CuBe₄As₃ (space group P6̄m2) / GGA-PBEsol / theoretical density: 4.671 g/cm^3 / avg. NN distance rNN: 2.403 Å / unit cell dimension a: 4.086 Å / unit cell dimension c: 7.976 Å / average distance from the Be site to the atoms in its nearest-neighbour shell: 2.543 Å
IrNi₃Si₂ (space group P3̄m1) / GGA-PBE / theoretical density: 10.06 g/cm^3 / avg. NN distance rNN: 2.381 Å / unit cell dimension a: 3.947 Å / unit cell dimension c: 5.191 Å / mean Ir-site bond distance (CN = 14): 2.647 Å
GePb₂C₂Sn (space group P3m1) / rev-vdW-DF2 / theoretical density: 7.790 g/cm^3 / avg. NN distance rNN: 2.330 Å / unit cell dimension a: 3.946 Å / unit cell dimension c: 9.956 Å / average distance from the Pb site to the atoms in its nearest-neighbour shell: 2.380 Å
La₂MnAlO₆ (space group P4/mmm) / GGA-PBEsol / theoretical density: 6.848 g/cm^3 / avg. NN distance rNN: 2.050 Å / unit cell dimension a: 3.819 Å / unit cell dimension c: 7.578 Å / mean Mn-site bond distance (CN = 6): 1.916 Å
CoAl (space group R-3m), spins alternating (10-11) planes / GGA-PBEsol / theoretical density: 6.022 g/cm^3 / avg. NN distance rNN: 2.462 Å; vs experiment: CoAl (Pm-3m): density = 6.04 g/cm³
WSSe (space group P-6m2), P-6m2 order with 7% unlike pairs / PBE+D3(BJ) / theoretical density: 8.778 g/cm^3 / avg. NN distance rNN: 2.463 Å / unit cell dimension a: 3.215 Å / unit cell dimension c: 24.93 Å
ordered Sn₀.₅Si₀.₅O₂ (space group Imm2) / r2SCAN meta-GGA / theoretical density: 2.756 g/cm^3 / avg. NN distance rNN: 1.689 Å / unit cell dimension a: 5.719 Å / cell length b: 9.114 Å / unit cell dimension c: 9.747 Å / mean Sn-site bond distance (CN = 4): 1.923 Å
Ca₃AsPO₇ (space group I4mm) / PBE+D3(BJ) / theoretical density: 3.913 g/cm^3 / avg. NN distance rNN: 1.980 Å / unit cell dimension a: 3.861 Å / unit cell dimension c: 19.25 Å / mean P-site bond distance (CN = 6): 1.841 Å